DFT results

Mg$_{5}$PdSn (space group P4/mmm, No. 123) by rev-vdW-DF2 → volume 22.1 Å³ per atom
Sr$_{3}$Ca$_{3}$GeO$_{8}$ (space group C2/m, No. 12), -1.5% biaxial strain parallel to (001) by r2SCAN → lattice constant a 9.556 Å, lattice constant b 9.575 Å, lattice constant c 6.792 Å, density 4.301 g/cm³, mean distance to the nearest neighbour 2.192 Å, shortest distance from Ca to its first shell of neighbours 2.336 Å
NaO3 (space group P21), +1% uniaxial strain along [001] by PET-OMat-S (machine-learned potential) (remark: without LO-TO splitting) → highest zone-center phonon frequency 1052 cm⁻¹
tetragonal Pt2Rb3KH4 (space group P-4m2, No. 115), uniaxial [100] strain of -1.6% by PET-MAD-S 1.6 (machine-learned potential) → volume 25.2 Å³ per atom
CSe (space group P213) by rev-vdW-DF2 (remark: without LO-TO splitting) → highest zone-center phonon frequency 901 cm⁻¹
KAlS$_{2}$ (space group Ama2, No. 40) by SevenNet-0 (machine-learned potential) → highest zone-centre vibration of the computed cell 488.8 cm⁻¹
TlVBr$_{6}$ (space group C2/m, No. 12) by HSE06 (remark: doubtful: it relaxed to a cell whose proportions differ from the given one's by over 8%) → formation energy -0.80 eV per atom
MgCd$_{2}$Se$_{3}$ (space group Cmc2$_{1}$, No. 36) by HISS → volume 27.7 Å³ per atom
Cs3Cl2Br (space group P-3m1) by PBEsol → theoretical smallest direct gap 4.563 eV
Ti$_{2}$Sn$_{3}$S$_{4}$Se$_{6}$ (space group P3m1, No. 156), lattice parameters set to Hf$_{2}$Sn$_{3}$S$_{4}$Se$_{6}$ values by r2SCAN+D3(BJ) (remark: without LO-TO splitting) → highest zone-center phonon frequency 333 cm⁻¹
HgN$_{6}$ (space group C2, No. 5), lattice parameters set to ZnN$_{6}$ values by r2SCAN (remark: without LO-TO splitting) → highest zone-center phonon frequency 2192 cm⁻¹
Fe$_{2}$Co (space group P-3m1, No. 164), +1.5% biaxial strain parallel to (0001) by PBEsol → density of states within about 0.2 eV of the Fermi level 0.447 states/eV per atom, spin polarisation near the Fermi level -15.15 %, largest spin moment on one atom 2.710 μB, energy relative to the unstrained cell 7.133 meV/atom, mean in-plane stress, positive in tension 6.711 GPa
GeSi$_{2}$C$_{3}$ (space group Cm, No. 8), under biaxial strain of +2% in the (001) plane, other dimensions fixed by HSE06 → theoretical smallest direct gap 2.524 eV
In2Ga3P3Se3 (space group Pmm2) by HSE06 (remark: doubtful: it includes the strain energy of another functional's geometry) → formation energy -0.54 eV per atom
CaB$_{2}$Te$_{4}$ (space group Cccm, No. 66) by HISS+SOC → volume 26.8 Å³ per atom
NbRuBi (space group F-43m, No. 216) by PBEsol → bulk modulus 167 GPa